Calculated properties

crystal; system; theory; remark; result
bare TiN(100); "surface Ti atom (bonded to 5 N, and to S of the adsorbate; 0.1 Å below the adsorbate-free surface's top heavy atom) beside intact adsorbed HexSH, coverage 0.86 per nm²"; r2SCAN on r2SCAN+rVV10 geometries; -; "ground-state Bader charge of Ti 1.82 e; net Bader charge of the core-ionized titanium atom, core-hole charge included 1.44 e"
hydroxylated (001) surface of anatase TiO2 with 4.7 terminal OH groups per nm²; "surface Ti atom (bonded to 5 O, and to N of the adsorbate; 1.4 Å below the adsorbate-free surface's top heavy atom) beside reacted Hf(NMe2)4 (turned into C8H25HfN4 (with H from the slab, on O and Ti)), θ = 0.78 nm⁻²"; r2SCAN on r2SCAN+rVV10 geometries; "the real surface's full reconstruction is left out; other products may be lower"; ground-state Bader charge of Ti 2.29 e